Simulation summary

Crystal & Space group & System & Theory & Remark & Result \\
\hline
TiC/o-ZrO2/TiC stack in short circuit ((001)-oriented Pca2_1 film, Ti-terminated (111) electrodes) & - & 8-cation-layer film, NaCl-type TiC coherently strained to it, single domain, atomically abrupt interfaces, cubic fluorite as the polarization reference & r2SCAN+rVV10 & not checked against measurements; the film became distorted at an interface & out-of-plane zero-field polarization of the structure in the film's middle (counted from cubic fluorite) 53.1 μC/cm²; electric displacement field in the film's middle 52.7 μC/cm²; out-of-plane strain in the film's middle (relative to the bulk at the same in-plane lattice) 0.1 %; mean out-of-plane polar cation-anion offset in the bulk 0.29 Å \\
amine-functionalized monoclinic HfO2(001) bearing 3.8 bridging NH2 and 3.8 bridging OH groups per square nanometer & - & F atom (bonded to Si; one of 2 alike) of intact adsorbed SiF4, 0.95 nm⁻² coverage & PBEsol ΔSCF on r2SCAN+rVV10 geometries & not checked against measurements; the surface is metastable, as it has a lower form & core-level F 1s binding-energy shift (relative to F bonded to Si in gaseous SiF4) -4.63 eV \\
Ni2Al3 & No. 164 & isolated [2-1-10] wire in vacuum, 1.08 nm in diameter,, wire stoichiometry Al16Ni11, 27 atoms in the 1D unit cell, temperature 300 K, axial current flow & PBEsol on rescaled r2SCAN geometries & not checked against measurements & ballistic conductance 6.25 G₀; ballistic conductance per cross-sectional area 0.532 ×10¹⁵ S/m²; ratio to the bulk's ballistic conductance per area 0.892; ratio to the bulk's conductivity (at the same constant relaxation time) 0.496 \\
ZrB2 & P6/mmm & In migration by the interstitial mechanism & RPBE on r2SCAN geometries & not checked against measurements; may not be converged with the cell's size; a lower path may be missing & solution energy at the highest saddle (against bulk In) 15.21 eV \\
clean AlN(10-10) & - & Cl atom (bonded to 2 Al of the surface) of reacted TaCl5 (split into Cl4Ta (on Al and N) and Cl (on Al)), 1.08 nm⁻² coverage & r2SCAN ΔSCF on r2SCAN+rVV10 geometries & not checked against measurements; other products may be lower & core-level Cl 2p3/2 binding-energy shift (relative to Cl bonded to Ta in gaseous TaCl5, a mean over 5 such atoms) -2.38 eV; initial-state part of the Cl 2p3/2 shift (relative to Cl bonded to Ta in gaseous TaCl5, a mean over 5 such atoms) -1.45 eV; final-state (screening) part of the Cl 2p3/2 shift (relative to Cl bonded to Ta in gaseous TaCl5, a mean over 5 such atoms) -0.93 eV \\
SiO2(101) (α-cristobalite, single SiOH: 4.9 nm⁻²) & - & N atom (in CuH3N2; bonded to 2 H and N; donating an H bond to O) of the adsorbed product of the step O-Cu(hfac)* + N2H4 → O-Cu(NHNH2)* + Hhfac (earlier: Cu(hfac)2 binds at O-H and loses hfac as Hhfac), 0.61 nm⁻² coverage & HSE06 ΔSCF on r2SCAN+rVV10 geometries & its lab check passed, but had no case like this; the product may have lower forms & core-level N 1s binding energy (from the vacuum level of the adsorbate-free surface, calibrated to one measured line) 406.42 eV \\
the gas-phase dissociation Te(NEtMe)2⁻ → Te(NEtMe) + NEtMe⁻ & - & - & ωB97M-V//ωB97X-D3(BJ) & not checked against measurements & dissociation energy at 0 K 1.56 eV \\
zinc-blende CdTe & F-43m & Ti on Cd's site, net spin 1 μB at charge +1 and 2 μB at charge 0 & r2SCAN & such values missed their lab check & relaxation energy (charge +1, from the geometry of charge 0) 0.21 eV; Huang Rhys factor (charge +1, from the geometry of charge 0) 14; effective phonon energy (charge +1, along the +1/0 configuration coordinate) 14 meV; relaxation energy (charge 0, from the geometry of charge +1) 0.21 eV; Huang Rhys factor (charge 0, from the geometry of charge +1) 14; effective phonon energy (charge 0, along the +1/0 configuration coordinate) 14 meV \\
BPSG (Si28B6P4O75 model, Si:B:P = 14:3:2) & - & reaction P-O + HBr → P-Br + H-O of one molecule with one P-O bond, attack at P in 4-fold O coordination, leaving O attached to 1 B and 1 P with a bond angle of 110°, at one 1.56 Å bond selected for a low-energy TS & r2SCAN on r2SCAN+rVV10 geometries & the same calculation in r2SCAN+rVV10 missed its lab check on reaction energies; the glass is a bond-switching model; other bonds change too; includes a lasting rearrangement of the glass & reaction energy (from the free gas and the empty glass, negative if favourable) 0.85 eV \\
IrO2(ads) → IrO(ads) + O(ads) on the Ir(100) surface & - & - & harmonic transition-state theory on r2SCAN+rVV10//rev-vdW-DF2 & the same calculation in rev-vdW-DF2 missed its lab check on barriers & log10 of the forward rate constant in s⁻¹ (200 °C) 8.8; log10 of the forward rate constant in s⁻¹ (300 °C) 9.6; log10 of the forward rate constant in s⁻¹ (400 °C) 10.1; log10 of the backward rate constant in s⁻¹ (300 °C, per site at unit coverages) 2.3 \\
amorphous Ga-Zn-O with Ga:Zn = 2:1 & - & O atom (bonded to 2 Ga and 1 Zn; 2.95 Å from the defect) at interstitial H (charge -1; as H on metal; nearest metals Ga at 1.5 Å, Ga at 2.6 Å, Ga at 2.8 Å, Ga at 3.1 Å and Zn at 3.1 Å) & r2SCAN & not checked against measurements; a learned potential made the glass; usually not the lowest form at this charge; includes a lasting rearrangement of the glass; without the cell's charged background, about 0.2 eV higher per unit of positive charge; with the core hole its sign may differ & initial-state O 1s binding-energy shift (relative to its element's mean in the defect-free film) -0.08 eV; initial-state O 1s binding-energy shift (relative to the same atom without the defect) 0.05 eV \\
amorphous Ga-Zn-O with Ga:Zn = 5:1 & - & Ga atom (bonded to 4 O; 3.87 Å from the defect) at an O vacancy (charge +2; the missing O was bonded to 3 Ga; nearest metals Ga at 2.2 Å, Ga at 2.4 Å, Ga at 2.5 Å, Ga at 2.5 Å and Ga at 2.8 Å) & r2SCAN & not checked against measurements; a learned potential made the glass; includes a lasting rearrangement of the glass; without the cell's charged background, about 0.2 eV higher per unit of positive charge; with the core hole its sign may differ & initial-state Ga 1s binding-energy shift (relative to its element's mean in the defect-free film) -0.17 eV; initial-state Ga 1s binding-energy shift (relative to the same atom without the defect) -0.02 eV \\